reduced-density amorphous InGaZnO4 (ρ = 5.53 g cm⁻³), O atom (neighbours Ga at 1.82 Å (which has 4 O), Zn at 1.94 Å (4 O), Zn at 1.96 Å (4 O); 2.59 Å from the defect) at interstitial H (charge 0; as H on metal; nearest metals Zn at 1.7 Å, Zn at 1.8 Å, Ga at 2.6 Å, Ga at 3.3 Å and Zn at 3.3 Å); HSE06 on r2SCAN geometries (remark: a learned potential made the glass; this form is never the stable one in HSE06); ¹⁷O isotropic hfcc -22.0 MHz; smallest-magnitude principal value of the ¹⁷O hyperfine tensor -13.4 MHz; principal ¹⁷O HFCC (middle in magnitude) -13.7 MHz; largest-magnitude principal component of the oxygen-17 hyperfine interaction -39.0 MHz